In4AlP4As (I-4m2) by PET-OMat-S (machine-learned potential) -> elastic tensor component C<sub>44</sub> 43.01 GPa, polycrystalline Poisson's ratio ν (Hill average) 0.270, Vickers hardness predicted by an empirical model 4.968 GPa, polycrystalline P-wave velocity 4.860 km s⁻¹, polycrystalline transverse sound velocity 2.730 km s⁻¹, Debye temperature Θ<sub>D</sub> from the average sound velocity 306.2 K
PdTeI (P42/mmc) by DFT (PBEsol) -> enthalpy of formation -0.4 eV/atom